Computed values

HSE06 hybrid DFT predicts that Ru_Ge in cristobalite-like GeSe2 (I-42d) has a shortest Ru–Se bond length, q = +1 of 2.29 Å, a distance of the Ru atom from the lattice site, charge +1 of 0.01 Å, a shortest Ru–Se bond length, q = 0 of 2.31 Å, a distance of the Ru atom from the lattice site, charge 0 of 0.01 Å, a shortest Ru–Se bond length, q = -1 of 2.34 Å and a distance of the Ru atom from the lattice site, charge -1 of 0.25 Å.